formula & case & functional & remark & initial-state Y 3d binding-energy shift from the perfect crystal (one atom 3.0 Å from the defect's centre) [eV] & initial-state Y 3d binding-energy shift from the perfect crystal (one atom 4.0 Å from the defect's centre) [eV] & initial-state Y 3d binding-energy shift from the perfect crystal (one atom 4.9 Å from the defect's centre) [eV] \\
\hline
C-type yttrium(III) oxide & $\mathrm{Al_{Y}}$–$\mathrm{Ca_{Y}}$ complex, charge state -1, at the Y site coordinated by 6 O at 2.25–2.33 Å & r²SCAN & such values missed their lab check, which had only other elements & -0.34 & -0.26 & -0.36 \\